Calculated properties

- H interstitial near the amorphous HfO$_{2}$/amorphous InGa$_{3}$Zn$_{2}$O$_{8}$ interface, 4.9 Å into the amorphous InGa3Zn2O8 from interface 1, bonded to 1 O at charge +1, bonded to 1 Ga + 1 Zn at charge -1: HSE06 hybrid DFT (remark: one site in one model; shallow levels aren't counted; its depth differs with its charge) charge state stable throughout the band gap of amorphous InGa$_{3}$Zn$_{2}$O$_{8}$ 1 e